Ta3Nb4W [P4/mmm] by r2SCAN → mean Bader basin volume (Ta) 18.3 Å³, mean Bader basin volume (Nb) 16.4 Å³, mean Bader basin volume (W) 20.9 Å³
HgCdSe2 [R3m] by r2SCAN+rVV10 → elastic constant (C11) 77.1 GPa, elastic constant (C12) 45.0 GPa, elastic constant (C13) 39.7 GPa, elastic constant (C33) 79.6 GPa, elastic constant (C44) 11.5 GPa, elastic constant (C14) -6.3 GPa